First-principles data

[optB88-vdW//r2SCAN+rVV10] AlN(0001) fully covered by NH₂ and NH₃ in a 3:1 ratio, one per top Al site, reaction Mo(MeCp)(CO)2(NO) → Mo(MeCp)(CO)(NO)* + CO (Mo(MeCp)(CO)2(NO) = dicarbonyl(methylcyclopentadienyl)(nitrosyl)molybdenum), surface cell area 1.00 nm² (remark: r2SCAN+rVV10 missed its lab check on barriers; the polar slab has an unscreened field): activation barrier relative to the adsorbed state = 1.68 eV, transition-state energy referenced to the reactants at infinite separation = 0.85 eV
[rev-vdW-DF2] atomic Si adsorbed on Si-terminated tetragonal MoSi2(112) precovered with 7.3 Si per nm², 1.24 nm² cell (remark: the surface itself rearranges; the layer rearranges into a lower form than its reference; the search may have missed a lower arrangement of the layer): minimum Si-Si bond length between adsorbate and surface = 2.43 Å, nearest-neighbour Si_ads–Mo_surf distance = 2.92 Å
[ωB97M-V//ωB97X-D3(BJ)] gas-phase dissociation GaH3(OMe2)⁺ → GaH3 + Me2O⁺ (remark: not checked against measurements): dissociation energy at 0 K = 1.44 eV
[dielectric-dependent range-separated hybrid r2SCAN] Au_ad on free-standing puckered single-layer SnSe (remark: one charge is never the lowest in HSE06 (negative U); such values missed their lab check): E(+/0) - E_VBM = 1.32 eV, E_CBM - E(+/0) = 0.88 eV, vacuum-referenced (+1/0) charge transition level = -3.77 eV, E(0/-) - E_VBM = 1.15 eV, E_CBM - E(0/-) = 1.04 eV, vacuum-referenced (0/-1) charge transition level = -3.93 eV
[transition-state theory on HSE06-D3(BJ)//r2SCAN+rVV10] methylated amorphous SiO2 (a model of SiOCH), with 2.8 Si-CH3 and 1.4 OH per nm², reaction O-H* + Si2H6 → O-SiH2(SiH3)* + H2, 1.45 nm² cell, gas at 10 Pa (remark: r2SCAN+rVV10 missed its lab check on sticking probabilities; one patch of a glass that a learned potential made; the slab may have a lower form): activation energy of the reaction from the adsorbed state, from the local Arrhenius slope at 250 °C = 1.55 eV, lg(k/s⁻¹) for the reaction starting from the adsorbed state, 250 °C = -3.5, log10 of the rate constant of the reverse reaction in s⁻¹ at 250 °C = -11.0, log10 of the reactive uptake coefficient at 250 °C = -14.3
[LC-ωPBE-D3(BJ)/SMD//B3LYP-D4 with no outer waters] the aqueous conversion of [Pb(OH)2(H2O)2] (distorted seesaw, singlet) to [Pb(OH)2] (bent, singlet), balanced by liquid water (remark: not checked against measurements): Gibbs energy change under standard-state conditions at 25 °C = -10.4 kJ mol⁻¹
[harmonic transition-state theory on r2SCAN+rVV10//rev-vdW-DF2] surface decomposition of Al(CH₃)I₂* to Al(CH₃)I* + I* on the Al termination of θ-CuAl₂(001) (remark: the same calculation in rev-vdW-DF2 missed its lab check on barriers): log10 of the forward rate constant in s⁻¹ at 200 °C = 10.3, log10 of the forward rate constant in s⁻¹ at 300 °C = 10.8, log10 of the forward rate constant in s⁻¹ at 400 °C = 11.1, log10 k_b (s⁻¹ per site, unit coverages) at 300 °C = 9.5, log10 of the fraction of gas-phase collisions with the surface that lead to reaction at 300 °C = 0.0
[one-shot HSE06 on r2SCAN+rVV10 orbitals and geometries] 4-cation-layer rutile (P42/mnm) GeO₂(110) slab in vacuum, 2×1 cell, with 2 × (O replaced by 2 F) on each face per 36 Å² cell (remark: not checked against measurements; the k-mesh can miss a band edge): E_ea relative to the bulk conduction-band edge (mean of both sides) = 6.89 eV
[DD-RSH-CAM] monoclinic HfO₂ (#14), interstitial Li atom (Liᵢ) (remark: a lower state may be missing; the carriers may be the host's own; this method missed its lab check on levels): full width at half maximum of the emission band at 300 K for hole capture at charge 0 = 0.65 eV
[ωB97X-D3(BJ)] gas-phase abstraction Ir(EtCp)(cod) + H → Ir(cyclo[CH2CH2CHCHCH2CHCHCH])(EtCp) + H2, cod: 1,5-cyclooctadiene: entropy of reaction at 298 K and 1 bar = 26.1 J/(mol K), ZPE contribution to the enthalpy of reaction = -11.7 kJ mol⁻¹
[ωB97M-V/SMD//B3LYP-D4] intermediate in the aqueous oxidation of the Ge-H bond of Ge(GeH3)2F-H (a cluster model of germanium) by peracetic acid, 3 further explicit waters, etchant at 1 mol/L, multistep oxidation; at this point: adduct: Wiberg bond order (WBO) of the germanium–hydrogen bond to the leaving group = 0.94, intrinsic atomic orbital partial charge on the central germanium atom = 0.58 e, IAO partial charge of the leaving hydrogen atom = -0.08 e, Wiberg bond index (WBI) for the new Ge-O bond = 0.17
[LDA] wurtzite GaN doped with 6.25% B on the cation sites, single-domain, fully relaxed Ga₄₅B₃N₄₈ supercell, one special quasi-random structure (remark: not checked against measurements): piezoelectric tensor element e33 = 0.74 C/m2, piezoelectric tensor element e31 = -0.44 C/m2, piezoelectric tensor element e15 = -0.29 C/m2, effective piezoelectric stress coefficient e31,f of a clamped film = -0.62 C/m2
[r²SCAN] In-Ga-Zn oxide (amorphous, 4:1:1 metal atomic ratio), In atom (bonded to 5 O; 2.79 Å from the defect) at interstitial H (charge -1; as a hydroxyl; nearest metals In at 2.4 Å, Zn at 2.6 Å, In at 2.8 Å, In at 2.8 Å and In at 3.1 Å) (remark: such values missed their lab check, which had only other elements; a learned potential made the glass; metals trap two of the electrons, and in HSE06 such forms are almost never as stable as charge +1; includes a lasting rearrangement of the glass): ¹¹⁵In NQCC (C_Q) = -175 MHz, η_Q = 0.81
[r²SCAN] Ir on Ta's site in amorphous Ru50Ta50, mean over sites (remark: not checked against measurements; a learned potential made the glass; only 2 sites gave a value): ΔE_sub, reference: bulk Ir, bulk Ta = -0.22 eV
[HISS] diamond cubic Si (#227), interstitial As atom (Asᵢ), N↑ − N↓ equivalent to 0 μB at q = +3 and 1 μB at q = +2 (remark: the same atoms are lower as another defect; it has rearranged away from the named sites; one charge is never the lowest (negative U)): total mass-weighted distortion ΔQ (+3/+2) = 6.64 amu^½ Å, largest single-atom relaxation between charge states +3 and +2 = 0.79 Å
[DD-PBE0] H at an interstitial site in amorphous InGaZnO₄ formed by cooling at 270 K/ps, electron chemical potential at the CBM, ½H₂ as the reservoir (remark: a learned potential made the glass; not checked against measurements): standard deviation among samples of the formation energy at the energetically most favorable site, charge +1 = 0.16 eV, inter-sample SD of ΔE_f at the energetically preferred site in the -1 charge state (only the hydride included in the -1 state) = 0.20 eV
[rev-vdW-DF2 on r2SCAN+rVV10 geometries] amorphous Si₄₀O₇₀ cell representing SiOₓ at x = 1.75, reaction Si-Si + HF → Si-F + H-Si of one molecule with one Si-Si bond, scission of a representative 2.38 Å Si–Si bond, attacked end attached to 3 O and 1 Si, leaving end to 3 O and 1 Si at 109°, 110° and 117° relative to the scissile bond (remark: barely checked against measurements; the glass is a bond-switching model; other bonds change too; probably about 0.2 eV too low, to judge by coupled cluster on molecules): E_TS (vs. free gas + empty glass) = 1.55 eV, E_TS − E(lowest state of the molecule beside the bond) = 1.86 eV
[RPBE//r2SCAN+rVV10] pristine anatase TiO₂(101), reaction Hf(NMe2)3* → Hf(NMe2)2* + NMe2* (further dissociation; following Hf(NMe2)4 → Hf(NMe2)3* + NMe2*; the grafted Hf is bonded to three O of the surface), 1.16 nm² supercell (remark: not checked against measurements): reaction energy (ΔE_rxn) = 0.38 eV
[RPBE//rev-vdW-DF2] the reaction TaCp(CO)4* → Ta(cyclo[CCHCHCHCH])(CO)4* + H* on Si-terminated TaSi2(10-12) (remark: the surface itself rearranges; the reactant is unbound in this method, so this means little): barrier height from the adsorbed reactant to the transition state = 1.11 eV
[PBEsol] GaN(0001) slab with its topmost Ga atoms present as 75% Ga–OH and 25% Ga–H₂O, band of the wag of OH2 bonded to Ga (mixed with the bend of OH bonded to Ga; the lower in wavenumber of 2 such; one mode per cell), 1.0 nm² surface cell (remark: not checked against measurements; the slab has an unscreened polarization field): integrated IR absorption intensity per cell, polarised along the surface normal = 42 km/mol
[HSE06] CaAg (Cmcm), r2SCAN structure, axes a < c < b: specific Sharvin conductance, (001) plane = 0.630 ×10¹⁵ S/m², specific Sharvin conductance, (100) plane = 0.425 ×10¹⁵ S/m², specific Sharvin conductance, (010) plane = 0.499 ×10¹⁵ S/m², specific Sharvin conductance, (110) plane = 0.450 ×10¹⁵ S/m², specific Sharvin conductance, (101) plane = 0.576 ×10¹⁵ S/m², specific Sharvin conductance, (011) plane = 0.627 ×10¹⁵ S/m²
[r2SCAN ΔSCF on r2SCAN+rVV10 geometries] adsorbate-free Ge(100) with buckled Ge-Ge dimers in a p(2×2) arrangement, C atom (in C6H18HfN3; bonded to 3 H and N; one of 6 alike) of the adsorbed product of the step Hf(NMe2)4 → Hf(NMe2)3* + NMe2*, surface coverage 0.78 nm⁻² (remark: its lab check passed, but had no case like this; the product may have lower forms): C 1s core-electron binding energy (CEBE) from the adsorbate-free substrate's vacuum level on a scale anchored to one measured line = 290.63 eV
[r²SCAN] W (#229), shear plane (110), shear direction [1-11], remaining stresses zero: length of the most stretched W–W bond at 0% shear strain = 3.167 Å, length of the most stretched W–W bond at 1.4% shear strain = 3.184 Å, length of the most stretched W–W bond at 3.5% shear strain = 3.212 Å, length of the most stretched W–W bond at 7% shear strain = 3.261 Å, length of the most stretched W–W bond at 10.5% shear strain = 3.312 Å, length of the most stretched W–W bond at 14% shear strain = 3.366 Å
[RPBE-D3//r2SCAN+rVV10] WOCl₄ adsorbed on the clean α-Al₂O₃(0001) surface, adsorbed without dissociation, 0.73/nm² (remark: not checked against measurements; partly dissociated, with a bond stretched by over 18%; at best metastable, as a reacted form is lower in r2SCAN+rVV10; a bond of the surface opens): ΔE_ads (negative means binding) = -2.80 eV